Simulation summary

crystal; symmetry; case; theory; remark; result
amorphous InGaZnO4 with one added Ta atom; -; q = +5, midgap Fermi level, mean over the most stable site in each supercell; r²SCAN; "not checked against measurements; a learned potential made the glass"; "heat of solution relative to bulk Ta -8.60 eV; solution energy relative to an isolated Ta atom -16.52 eV"
V2AlC; P63/mmc; Na on Al's site; PBEsol on r2SCAN geometries; not checked against measurements; defect formation energy of dissolved Na, chemical potentials fixed by bulk Na and bulk Al 3.10 eV
NbN; P-6m2; Ir on Nb's site, rich limits set by the pure elements or spontaneous vacancies, ignoring other compounds; PBEsol on r2SCAN geometries; not checked against measurements; "Ir impurity formation energy in the Nb-rich limit, referenced to bulk Ir 4.59 eV; Ir impurity formation energy in the N-rich limit, referenced to bulk Ir 1.93 eV"
amorphous SiO2 with one added Au atom; -; q = +1, midgap Fermi level, mean over the most stable site in each supercell; HSE06 on r2SCAN geometries; "not checked against measurements; a learned potential made the glass"; solution energy relative to an isolated Au atom -0.22 eV
WN; Pm-3m; Y on W's site; RPBE on r2SCAN geometries; not checked against measurements; defect formation energy of dissolved Y, chemical potentials fixed by bulk Y and bulk W 1.10 eV
an extra Ni atom in amorphous Nb2O5; -; charge +1, Fermi level at mid-gap, mean over cells' lowest sites; HSE06 on r2SCAN geometries; "not checked against measurements; a learned potential made the glass; charge or spin leaves the guest in some cells; the glass settled further in some cells"; solution energy relative to an isolated Ni atom -4.36 eV
Mo3Al; Pm-3n, No. 223; Be incorporated on the Al sublattice, element-rich limits at μ_i = μ_i(pure element) or where a vacancy formation energy reaches zero, other compounds neglected; RPBE on r2SCAN geometries; not checked against measurements; "Be impurity formation energy in the Mo-rich limit, referenced to bulk Be -0.11 eV; Be impurity formation energy in the Al-rich limit, referenced to bulk Be 0.81 eV"
Ta2AlC; P63/mmc; Ni on Ta's site; RPBE on r2SCAN geometries; not checked against measurements; defect formation energy of dissolved Ni, chemical potentials fixed by bulk Ni and bulk Ta 2.04 eV
NiAl; Pm-3m; Re on Ni's site, rich limits set by the pure elements or spontaneous vacancies, ignoring other compounds; r²SCAN; not checked against measurements; "Re impurity formation energy in the Ni-rich limit, referenced to bulk Re 1.32 eV; Re impurity formation energy in the Al-rich limit, referenced to bulk Re 0.26 eV"
TiTaN2; I41/amd, No. 141; Cr incorporated on the Ta sublattice, atomically ordered alloy; optB86b-vdW on r2SCAN geometries; not checked against measurements; defect formation energy of dissolved Cr, chemical potentials fixed by bulk Cr and bulk Ta 1.36 eV
VN; P-6m2, No. 187; Cd incorporated on the vanadium sublattice, element-rich limits at μ_i = μ_i(pure element) or where a vacancy formation energy reaches zero, other compounds neglected; optB86b-vdW on r2SCAN geometries; "not checked against measurements; a structure wasn't relaxed in its final electronic state"; "Cd impurity formation energy in the V-rich limit, referenced to bulk Cd 6.96 eV; Cd impurity formation energy in the N-rich limit, referenced to bulk Cd 4.23 eV"
RuO2; P42/mnm; C trapped at a vacancy of Ru, C next to 3 O, including the vacancy's formation, C taken from diamond, removed Ru referred to the pure element; RPBE on rescaled r2SCAN geometries; "not checked against measurements; run without spin, though r2SCAN would give the crystal moments"; E_sol (no ZPE) 1.34 eV
WSi2; I4/mmm, No. 139; bound Cl–vacancy pair, with the vacancy on the W site,, Cl coordinated by 5 Si, vacancy formation energy included, Cl from HCl releasing H2, removed W referenced to elemental W; r2SCAN+rVV10 on rescaled r2SCAN geometries; "not checked against measurements; vacancy energies converge slowly with the cell's size in this crystal"; "E_sol (no ZPE) 6.86 eV; energy of solution corrected for zero-point vibrations using r2SCAN frequencies 6.87 eV"
amorphous Si2N2O with one added Ti atom; -; q = +3, midgap Fermi level, mean over the most stable site in each supercell; r²SCAN; "not checked against measurements; a learned potential made the glass; the guest binds to a flaw of the glass in some cells"; "heat of solution relative to bulk Ti 2.74 eV; solution energy relative to an isolated Ti atom -1.90 eV"
V2N; P-31m, No. 162; Mn interstitial; optB86b-vdW on r2SCAN geometries; not checked against measurements; heat of solution of Mn from bulk manganese 3.55 eV
WC; P-6m2; Bi on W's site, rich limits set by the pure elements or spontaneous vacancies, ignoring other compounds; r²SCAN; not checked against measurements; "Bi impurity formation energy in the W-rich limit, referenced to bulk Bi 8.47 eV; Bi impurity formation energy in the C-rich limit, referenced to bulk Bi 8.00 eV"
ScAl; Pm-3m, No. 221; Au incorporated on the Sc sublattice, element-rich limits at μ_i = μ_i(pure element) or where a vacancy formation energy reaches zero, other compounds neglected; PBEsol on r2SCAN geometries; not checked against measurements; "Au impurity formation energy in the Sc-rich limit, referenced to bulk Au 0.28 eV; Au impurity formation energy in the Al-rich limit, referenced to bulk Au -0.65 eV"
HfC; Fm-3m, No. 225; Al incorporated on the C sublattice, element-rich limits at μ_i = μ_i(pure element) or where a vacancy formation energy reaches zero, other compounds neglected; PBEsol on r2SCAN geometries; not checked against measurements; "Al impurity formation energy in the Hf-rich limit, referenced to bulk Al 3.58 eV; Al impurity formation energy in the C-rich limit, referenced to bulk Al 4.79 eV"
TaN; P-62m; Ni on N's site, rich limits set by the pure elements or spontaneous vacancies, ignoring other compounds; optB86b-vdW on r2SCAN geometries; "not checked against measurements; may not be converged with the cell's size"; "Ni impurity formation energy in the Ta-rich limit, referenced to bulk Ni 3.58 eV; Ni impurity formation energy in the N-rich limit, referenced to bulk Ni 6.27 eV"
amorphous Ti38B25N37 with one added V atom; -; relaxation started from the biggest holes in the network, averaged over sites; r²SCAN; "not checked against measurements; a learned potential made the glass; the glass settled further at some sites"; heat of solution relative to bulk V -0.71 eV
Pd2Si; P-62m, No. 189; Fe incorporated on the Pd sublattice, lowest-energy inequivalent site; RPBE on r2SCAN geometries; not checked against measurements; defect formation energy of dissolved Fe, chemical potentials fixed by bulk Fe and bulk Pd 1.21 eV
NiSi; Pnma, No. 62; Cd incorporated on the Ni sublattice, element-rich limits at μ_i = μ_i(pure element) or where a vacancy formation energy reaches zero, other compounds neglected; r²SCAN; not checked against measurements; "Cd impurity formation energy in the Ni-rich limit, referenced to bulk Cd 3.65 eV; Cd impurity formation energy in the Si-rich limit, referenced to bulk Cd 2.70 eV"
TiB2; P6/mmm; Ge on Ti's site; r²SCAN; "not checked against measurements; may not be converged with the cell's size"; defect formation energy of dissolved Ge, chemical potentials fixed by bulk Ge and bulk Ti 7.58 eV
MoN; Pnma, No. 62; Fe interstitial; RPBE on r2SCAN geometries; "not checked against measurements; the perfect host can distort, which makes this less sure"; heat of solution of Fe from bulk iron 3.45 eV